First-principles data

crystal, space group, theory, result
Mn2P3O10, P-1, HSE06 hybrid DFT, sizes of the largest moments within atomic spheres (Mn) 4.12 μB
La2GeRuO8, C2, r2SCAN meta-GGA, mean Bader basin volume (La) 17.8 Å³; mean Bader basin volume (Ge) 7.5 Å³; mean Bader basin volume (Ru) 10.1 Å³; mean Bader basin volume (O) 13.4 Å³
CaAg7Zn5, Imm2, r2SCAN meta-GGA, resistivity times mean free path along worst axis 12.9 ×10⁻¹⁶ Ω m²
glaserite-type V2YK3O8, -, r²SCAN shifted to the HSE06 gap, onset of direct absorption at 1 per μm 5.10 eV; calculated onset above band gap 0.12 eV; onset of direct absorption at 10 per μm 5.40 eV; direct absorption at 589 nm 0.00 per μm; efficiency of an ideal solar cell 0.5 μm thick by direct absorption 0.0 %
intermetallic YCo2Al2, "I4/mmm, #139", r2SCAN meta-GGA, "electrons per atom (filled shells, Y 4d) 2.0; band centre from the Fermi level (filled shells, Y 4d) -2.26 eV; electrons per atom (filled shells, Co 3d) 8.0; band centre from the Fermi level (filled shells, Co 3d) -1.46 eV; electrons per atom (filled shells, Al 3p) 2.3; band centre from the Fermi level (filled shells, Al 3p) -2.67 eV"
Li6Ac2O5(O2), P-1, r2SCAN meta-GGA, field gradient Vzz (Ac) -33.5 ×10²¹ V/m²; field gradient's asymmetry (Ac) 0.25
La3Pd3Zn8, Immm, r2SCAN meta-GGA, width of hyperbolic range 0.00 eV; mean interband ε2 from 800 to 2500 nm 50
intermetallic Y3Ag2Zn, "P4/mmm, #123", r2SCAN meta-GGA, reflectance (450 nm) 37 %; reflectance (550 nm) 48 %; reflectance (633 nm) 54 %; reflectance (650 nm) 54 %
Tl2AcMnO6, P1, HSE06 hybrid DFT, calculated band gap 1.6 eV
AgNi4Se8, F-43m, r2SCAN meta-GGA, interband ε2 (3 eV) 9.1; interband ε2 (5 eV) 3.3
CrTb8Te13Cl, "Cmc2_1, #36", r²SCAN+rVV10, states at the Fermi level per eV per atom of its element (Tb 5d) 0.020; states at the Fermi level per eV per atom of its element (Cr 3d) 0.007; states at the Fermi level per eV per atom of its element (Te 5s) 0.001; states at the Fermi level per eV per atom of its element (Te 5p) 0.051; states at the Fermi level per eV per atom of its element (Cl 3p) 0.002
Sc2Pd2Ge, C2/c, r2SCAN meta-GGA, bulk modulus 122 GPa
calcium scandium hafnium sulfide (CaSc2HfS6), "R3, #146", r2SCAN meta-GGA, nearest neighbours (Hf–S) 2.53 Å; nearest neighbours (Sc–S) 2.53 Å; nearest neighbours (Ca–S) 2.74 Å
Sn4SbTe2Se, "P2/m, #10", r²SCAN+rVV10, "band centre from the Fermi level (filled shells, Sb 5p) -2.91 eV; electrons per atom (filled shells, Te 5s) 1.8; band centre from the Fermi level (filled shells, Te 5s) -11.47 eV; electrons per atom (filled shells, Te 5p) 4.3; band centre from the Fermi level (filled shells, Te 5p) -3.01 eV; electrons per atom (filled shells, Se 4p) 4.5"
intermetallic CeNi, "Cmcm, #63", r2SCAN meta-GGA, volume 20 Å³ per atom
iron nickel gallium nitride (Fe2NiGaN), "P4/mmm, #123", r2SCAN meta-GGA, interband ε2 (3 eV) 15; interband ε2 (5 eV) 11